DFT (LDA) run on orthorhombic Mg₂ZnO₃ (magnesium zinc oxide) (Immm, #71), (001) surface plane, film thickness 9.1 Å finished: VBM depth below vacuum = 4.57 eV
DFT-PBEsol run on orthorhombic ordered Hf₀.₅Ti₀.₅O₂ (100) surface (Pmn2₁, #31), film thickness 3.9 Å finished: VBM depth below vacuum = 7.62 eV
DFT-PBEsol run on ilmenite CdSnO3 (R-3), (11-20) surface, 11.0 Å film finished: VBM depth below vacuum = 6.89 eV
DFT-r2SCAN run on cubic Cs₃CoF₆ (cesium cobalt fluoride) (Fm3̄m, #225), (110) surface plane, film thickness 6.8 Å (remark: not the ground state) finished: VBM depth below vacuum = 5.17 eV
rev-vdW-DF2 run on SnGeSeTe (R3m), (11-20) surface, 6.3 Å film finished: VBM depth below vacuum = 4.74 eV
DFT (LDA) run on SnSi3 (R3m), (11-20) surface, 12.2 Å film, hydrogen-capped finished: VBM depth below vacuum = 4.66 eV
DFT-PBEsol run on In2GaP2Sb (P3m1), (11-20) surface, 4.3 Å film finished: VBM depth below vacuum = 5.21 eV
r²SCAN+D3(BJ) run on tetragonal GaAl₂As₃ (gallium aluminum arsenide) (I4̄m2, #119), (100) surface plane, film thickness 10.1 Å finished: VBM depth below vacuum = 5.49 eV
DFT-PBEsol run on Sn₃PtS₂Se₆, sheet (remark: doubtful) finished: VBM depth below vacuum = 5.87 eV
DFT (LDA) run on 4H-SnS₂, sheet, thickness of 4 layers (remark: doubtful) finished: VBM depth below vacuum = 6.94 eV [measured: SnS2 (P-3m1): ionisation energy 6.44 eV (single crystal, 300 K, slight surface contamination, possible band bending, XPS)]
DFT-PBEsol run on delafossite CuGaO₂ (112̄0) surface (R3̄m, #166), film thickness 7.4 Å finished: VBM depth below vacuum = 4.74 eV
HSE06@PBE run on trigonal ordered CdSe₀.₅Te₀.₅ (112̄0) surface (P3m1, #156), film thickness 11.1 Å finished: VBM depth below vacuum = 5.88 eV